compound & symmetry & system & method & remark & ¹⁷⁷Hf principal hyperfine coupling constant (smallest in magnitude) [MHz] & ¹⁷⁷Hf principal hyperfine coupling constant (middle by magnitude) [MHz] & ¹⁷⁷Hf A-tensor eigenvalue of largest magnitude [MHz] \\
\hline
hafnon (hafnium silicate) & - & pair made of a silicon-on-hafnium antisite defect and hafnium-site titanium, charge -1, spin 1/2, about Cs symmetry, nucleus: Hf with 8 O at 2.13 to 2.33 Å, 3.47 Å from the atom with the most spin & HSE06 & hardly checked against measurements for such a metal; the isotropic part lacks core polarization & 11.3 & 11.6 & 12.9 \\
monoclinic hafnium oxide & #14 & pair made of hafnium-site aluminum and hafnium-site titanium, charge 0, spin 1/2, about C1 symmetry, nucleus: Hf with 7 O at 2.04 to 2.26 Å, 3.65 Å from the atom with the most spin & HSE06 & a lower, rearranged state exists; the isotropic part lacks core polarization & -1.09 & -1.19 & -1.32 \\